DFT results

crystal; case; functional; remark; O 1s binding energy relative to the average for oxygen in the defect-free film [eV]
amorphous InGaZnO4; "O atom (neighbours Ga at 1.85 Å (which has 4 O), In at 2.19 Å (6 O), In at 2.23 Å (6 O), In at 2.63 Å (6 O); 3.93 Å from the defect) at an O vacancy (charge +2; the missing O was bonded to 2 Ga and 1 Zn; nearest metals Ga at 2.3 Å, Zn at 2.4 Å, Ga at 2.4 Å, Ga at 3.1 Å and In at 3.5 Å)"; HSE06 ΔSCF on r2SCAN geometries; "not checked against measurements; a learned potential made the glass; without the cell's charged background, about 0.2 eV higher per unit of positive charge"; -0.11